First-principles data

Compound  Symmetry  Functional  Electron effective mass [m_e]
monoclinic CuTh2(PO4)3  #15  r2SCAN meta-GGA  3.80
orthorhombic TiOBr  #59  r2SCAN+U+rVV10  2.20
TlCuInF6  Imma  r2SCAN meta-GGA  3.20
triclinic C8H8N2O4  #2  r2SCAN+rVV10  2.80
PbFe2(AsO4)2(OH)2  C2/m  r2SCAN+U  17.00
trigonal Ac3Al5SnO14  #150  r2SCAN meta-GGA  0.41
monoclinic Tl2Sc2UTe6  #12  r2SCAN+rVV10  6.60
cubic VFeBeAl  #216  r2SCAN meta-GGA  1.00
triclinic C10H11ClN2OS  #2  r2SCAN+rVV10  5.40
trigonal AgHgAlF6  #163  r2SCAN meta-GGA  0.59
triclinic C9H9BrCuN5  #2  r2SCAN+rVV10  3.20
triclinic CsCuAuBr6  #1  r2SCAN+rVV10  16.00
BaCrF4  I4/mcm  r2SCAN+U  0.74
orthorhombic Ba2CoO4  #62  r2SCAN+U  14.00
monoclinic La2I5  #11  r2SCAN+rVV10  2.00
rhombohedral RbBe2ScCl8  #148  r2SCAN+rVV10  8.30